Calculations on intact adsorbed ZnEt2 on uncovered (110) face of molybdenum (coverage 0.89 per nm²) with r²SCAN on r²SCAN+rVV10 geometries (remark: at best metastable, as a reacted form is lower) yield a work function of the adsorbate-covered surface of 4.13 eV. With r²SCAN on r²SCAN+rVV10 geometries, we obtain for reacted CF2 (split into CF (on Ru) and F (on Ru)) on Ru(0001) slab with an ordered (2×2) overlayer of O adatoms in threefold hcp positions (¼ monolayer) (coverage 0.99 per nm²) (remark: other products may be lower) a work function of the adsorbate-covered surface of 5.62 eV. With r²SCAN on r²SCAN+rVV10 geometries, we obtain for reacted O3 (split into O2 (on Ir) and O (on Ir)) on uncovered (111) face of iridium (coverage 0.98 per nm²) (remark: other products may be lower) a work function of the adsorbate-covered surface of 5.85 eV. With r²SCAN on r²SCAN+rVV10 geometries, we obtain for intact adsorbed ZnMe2 on bare RuAl(110) (coverage 1.00 per nm²) (remark: at best metastable, as a reacted form is lower) a work function of the adsorbate-covered surface of 4.35 eV. Calculations on intact adsorbed SiMe3(OMe) on CoSi2(111) (bare, Si-Co-Si termination) (coverage 0.91 per nm²) with r²SCAN on r²SCAN+rVV10 geometries yield a work function of the adsorbate-covered surface of 3.84 eV. Calculations on reacted ClF3 (split into Cl (on Ti) and 3 × F (on Ti)) on clean C54 TiSi2(001) surface (coverage 0.64 per nm²) with r²SCAN on r²SCAN+rVV10 geometries (remark: the thin slab distorts; the surface is metastable, as it has a lower form; other products may be lower) yield a work function of the adsorbate-covered surface of 4.94 eV.